AgAuO2 (space group P21/c), Cd on Ag's site, in equilibrium with the phases into which the crystal would decompose / r2SCAN with HSE06 band edges / formation energy (EF = Eg/2) 1.08 eV
ordered Mg0.125Cd0.875Te (space group F-43m), V_Mg, in the growth that favours it most / r2SCAN+rVV10 with HSE06 band edges (remark: further charges may be stable) / formation energy (EF = Eg/2) 1.18 eV
LiTlHPO3 (space group C2), H vacancy, in equilibrium with the phases into which the crystal would decompose / r2SCAN+rVV10 with HSE06 band edges / formation energy (EF = Eg/2) 1.10 eV
N3Sr2V (space group C2/c), v_V, in the growth that favours it most / r2SCAN with HSE06 band edges (remark: further charges may be stable) / formation energy (EF = Eg/2) 3.12 eV